Calculated properties

1. MgGeAs (space group Cmcm): r2SCAN meta-GGA formation enthalpy -0.1 eV atom⁻¹
2. BiCuS2 (space group Pnma): r2SCAN+rVV10 electron density-of-states effective mass 1.93 m₀, effective electron mass mn* in the direction of lowest mass 0.33 m₀, maximum directional electron effective mass 0.95 m₀, energy separation to the next conduction band at the CBM 0.00 eV, hole density-of-states effective mass 3.38 m₀, hole effective mass in the lightest direction 1.75 m₀
3. monoclinic Lu2 Mg1 Po4 (space group P2/m): r2SCAN+rVV10 calculated smallest valence-to-conduction band separation at the same k-point 0.66 eV
4. tetragonal P2 Ru2 Tb1 (space group I4/mmm): r2SCAN meta-GGA formation enthalpy -1.1 eV atom⁻¹